Rh2O3(II)-type aluminum oxide by an independent-particle absorption spectrum (r²SCAN, shifted to HSE06's gap) → computed optical absorption edge minus bandgap 0.05 eV, Δn at 589 nm 0.003, 589 nm refractive index 1.75 [experiment: Al2O3 (corundum, R-3c): size of the birefringence = 0.008 (single crystal, visible); Al2O3 (sapphire, R-3c): refractive index = 1.762 (mean index)]
stannite Cu2ZnGeS4 (I-42m), gap: HSE06, wavelength: 589, thickness: 500 by an independent-particle absorption spectrum (r²SCAN, shifted to HSE06's gap) → computed optical absorption edge minus bandgap 0.04 eV, 589 nm refractive index 2.93, Δn at 589 nm 0.345 [experiment: Cu2ZnGeS4 (phase not stated): refractive index = 2.65 (at 886 nm, at photon energy 1.4 eV)]
Ge4TeSe3 (Pmn21) by an independent-particle absorption spectrum (r²SCAN+rVV10, shifted to HSE06's gap) → computed optical absorption edge minus bandgap 0.10 eV, Δn at 589 nm 1.102, 589 nm refractive index 5.05
Pb(C3H2O2N3)Br·H2O (Pna21) by an independent-particle absorption spectrum (r²SCAN, shifted to HSE06's gap) → computed optical absorption edge minus bandgap 0.12 eV, Δn at 589 nm 0.115, 589 nm refractive index 1.84